Calculated properties

We ran r2SCAN+rVV10 on KLu5S8 (C2/m, monoclinic) and found that its electron effective mass m* is 0.56 mₑ.
When C10H18N4O3 (Cmcm) is calculated with r2SCAN+rVV10, the electron effective mass m* is 4.80 mₑ.
When ordered Na0.5Li0.5O (P6_3/mmc, hexagonal) is calculated with DFT (r2SCAN), the electron effective mass m* is 0.62 mₑ.
When C14H24Si2 (C2/m) is calculated with r2SCAN+rVV10, the electron effective mass m* is 3.20 mₑ.